Cu2ZnGeTeS3 (Cm), point defect Ni_Cu by the study of a defect (r²SCAN, along one configuration coordinate) => total Huang-Rhys (HR) factor of the defect centre 5.7, acceptor emission bandwidth at RT 0.21 eV
cinnabar-type HgSe (P3221), point defect As_Se by the study of a defect (r²SCAN+rVV10, along one configuration coordinate) => total Huang-Rhys (HR) factor of the defect centre 22.7, acceptor emission bandwidth at RT 0.28 eV
Ca3AsN (Pnma), point defect C_N by the study of a defect (r²SCAN+rVV10, along one configuration coordinate) => total Huang-Rhys (HR) factor of the defect centre 9.4, acceptor emission bandwidth at RT 0.347 eV
NbS2ICl (P-1), Zr on Nb's site by the study of a defect (r²SCAN+rVV10, along one configuration coordinate) => total Huang-Rhys (HR) factor of the defect centre 9.0, acceptor emission bandwidth at RT 0.30 eV